First-principles data

C (space group Fd-3m), substitutional Pd atom, charge -2, spin 1, about C3v symmetry, nucleus: C with 4 C at 1.47 to 1.56 Å, 2.66 Å from the atom with the most spin, mean of 3 alike by PBEsol on HSE06 geometries -> carbon-13 contact hyperfine coupling -3.25 MHz, axial component b of the carbon-13 hyperfine tensor (A∥ = a + 2b) 0.46 MHz, Voronoi spin population of the atom 0.002 electrons
4H-SiC (space group P63mc), C on Si's site next to P on Si's site, 4H polytype, charge 0, spin 1/2, on the quasi-cubic site of Si and the quasi-cubic site of Si, about C1 symmetry, nucleus: C with 1 P at 1.71 Å and 2 Si at 1.82 to 1.83 Å, 2.64 Å from the atom with the most spin by HSE06 hybrid DFT (remark: this charge is never the stable one) -> carbon-13 contact hyperfine coupling 42.1 MHz, axial component b of the carbon-13 hyperfine tensor (A∥ = a + 2b) 3.48 MHz, Voronoi spin population of the atom 0.040 electrons, integrated s spin density inside the atomic PAW sphere 0.006 electrons, net p-electron spin within the atom's projector augmented-wave sphere 0.017 electrons